r2SCAN+U run on CsFe(SO₄)₂ in P3̄, trigonal finished: square root of the per-axis mean-square displacement (MSD) of Cs at 0 K = 0.049 Å, square root of the per-axis mean-square displacement (MSD) of Fe at 0 K = 0.042 Å, square root of the per-axis mean-square displacement (MSD) of S at 0 K = 0.042 Å, square root of the per-axis mean-square displacement (MSD) of O at 0 K = 0.063 Å
r2SCAN run on Ba₂ZnSi₂O₇ in C2/c, monoclinic finished: square root of the per-axis mean-square displacement (MSD) of Ba at 0 K = 0.037 Å, square root of the per-axis mean-square displacement (MSD) of Zn at 0 K = 0.042 Å, square root of the per-axis mean-square displacement (MSD) of Si at 0 K = 0.042 Å, square root of the per-axis mean-square displacement (MSD) of O at 0 K = 0.059 Å
r2SCAN run on Na6CoS4 in P63mc finished: square root of the per-axis mean-square displacement (MSD) of Na at 0 K = 0.073 Å, square root of the per-axis mean-square displacement (MSD) of Co at 0 K = 0.047 Å, square root of the per-axis mean-square displacement (MSD) of S at 0 K = 0.058 Å
r2SCAN run on BaZnF4 in Cmc21 finished: square root of the per-axis mean-square displacement (MSD) of Ba at 0 K = 0.042 Å, square root of the per-axis mean-square displacement (MSD) of Zn at 0 K = 0.043 Å, square root of the per-axis mean-square displacement (MSD) of F at 0 K = 0.068 Å
r2SCAN run on CrB-type YGe in Cmcm finished: square root of the per-axis mean-square displacement (MSD) of Y at 0 K = 0.038 Å, square root of the per-axis mean-square displacement (MSD) of Ge at 0 K = 0.042 Å
r2SCAN run on HgMoO₄ in C2/c, monoclinic finished: square root of the per-axis mean-square displacement (MSD) of Hg at 0 K = 0.035 Å, square root of the per-axis mean-square displacement (MSD) of Mo at 0 K = 0.035 Å, square root of the per-axis mean-square displacement (MSD) of O at 0 K = 0.063 Å
r2SCAN run on LaTaON₂ in Pmc2₁, orthorhombic finished: square root of the per-axis mean-square displacement (MSD) of La at 0 K = 0.035 Å, square root of the per-axis mean-square displacement (MSD) of Ta at 0 K = 0.027 Å, square root of the per-axis mean-square displacement (MSD) of O at 0 K = 0.055 Å, square root of the per-axis mean-square displacement (MSD) of N at 0 K = 0.059 Å
r2SCAN run on Li₂MgGeO₄ in Pmn2₁, orthorhombic finished: square root of the per-axis mean-square displacement (MSD) of Li at 0 K = 0.078 Å, square root of the per-axis mean-square displacement (MSD) of Mg at 0 K = 0.051 Å, square root of the per-axis mean-square displacement (MSD) of Ge at 0 K = 0.036 Å, square root of the per-axis mean-square displacement (MSD) of O at 0 K = 0.055 Å
r2SCAN run on Li2O2 in Pnma finished: square root of the per-axis mean-square displacement (MSD) of Li at 0 K = 0.082 Å, square root of the per-axis mean-square displacement (MSD) of O at 0 K = 0.061 Å
r2SCAN+rVV10 run on Pb(SCN)₂ in C2/c, monoclinic finished: square root of the per-axis mean-square displacement (MSD) of Pb at 0 K = 0.041 Å, square root of the per-axis mean-square displacement (MSD) of C at 0 K = 0.068 Å, square root of the per-axis mean-square displacement (MSD) of N at 0 K = 0.075 Å, square root of the per-axis mean-square displacement (MSD) of S at 0 K = 0.069 Å
r2SCAN run on chalcopyrite-type CuPN₂ finished: square root of the per-axis mean-square displacement (MSD) of Cu at 0 K = 0.047 Å, square root of the per-axis mean-square displacement (MSD) of P at 0 K = 0.037 Å, square root of the per-axis mean-square displacement (MSD) of N at 0 K = 0.049 Å
r2SCAN run on CaSeO₄ in I4₁/a, tetragonal finished: square root of the per-axis mean-square displacement (MSD) of Ca at 0 K = 0.049 Å, square root of the per-axis mean-square displacement (MSD) of Se at 0 K = 0.035 Å, square root of the per-axis mean-square displacement (MSD) of O at 0 K = 0.059 Å